First-principles data

| Compound | Symmetry | Case | Method | Remark | Result |
|---|---|---|---|---|---|
| trigonal Al<sub>3</sub>GaP<sub>3</sub>As | P3m1 | - | MACE-MPA-0 (machine-learned potential) | - | volume 21.5 Å3/atom |
| Sn3HfS3Se5 | P3m1 | +1% biaxial strain in the (0001) plane | rev-vdW-DF2 | - | volume 25.1 Å3/atom |
| monoclinic MnZrO<sub>4</sub> | P2<sub>1</sub>/c | under an applied pressure of 6 GPa | LAK | - | theoretical energy gap 1.48 eV |
| tetragonal Co<sub>4</sub>PdPt<sub>3</sub> | P4mm | spin-unpolarized | HSE | - | average DOS within approximately ±0.2 eV of the Fermi level 0.744 states/eV per atom |
| SrCrO2 | P4/mmm | +2% biaxial strain in the (100) plane, other dimensions held | PBEsol+DMFT | - | theoretical energy gap 2.05 eV |
| triclinic C<sub>11</sub>H<sub>17</sub>NO<sub>3</sub> | P1 | [001] axis strained uniaxially by -0.75% | r²SCAN+D3(BJ) | doubtful | hole conductivity effective mass (directional harmonic mean) 4.458 m_0 |
| Mg₃ZnSTeSe₂ | Amm2, #38 | - | GGA-PBEsol | - | isotropic aggregate V<sub>S</sub> 2.143 km/s; Debye temperature derived from elastic moduli 242.5 K |
| orthorhombic CFN | Pmmn | - | HSE06+D3 | - | density ρ 1.381 g/cc; mean distance to the closest neighbouring atom 1.188 Å; a 4.304 Å; lattice parameter b 4.665 Å; cell parameter along the c axis 5.392 Å; mean radius of the first coordination shell around the fluorine site 1.256 Å |